Crystal & Case & Theory & Remark & In 3d BE shift vs. the defect-free film's In mean (average of 12 In sites) [eV] & Lowest In 3d binding energy shift among 12 In sites with respect to the In average in the defect-free film [eV] & XPS binding-energy shift of In 3d from the indium average in the defect-free film (highest value among 12 sites where the probed atom is In) [eV] & 1σ spread of the In 3d core-level binding-energy shift over 12 sites where that atom is In [eV] & Average In 3d BE shift for the 6 sites with 4 O and 1 H nearest neighbors (vs. the In mean in the defect-free film) [eV] & Average In 3d BE shift for the 5 sites with 5 O and 1 H nearest neighbors (vs. the In mean in the defect-free film) [eV] \\
\hline
amorphous In-Zn oxide (In:Zn = 2:1) & nearest metal to an H on metal at an O vacancy holding two H (charge 0) & r²SCAN ΔSCF & not checked against measurements; a learned potential made the glass; some sites aren't minima in HSE06; some sites include a lasting rearrangement of the glass & -0.06 & -0.55 & 0.22 & 0.26 & 0.07 & -0.27 \\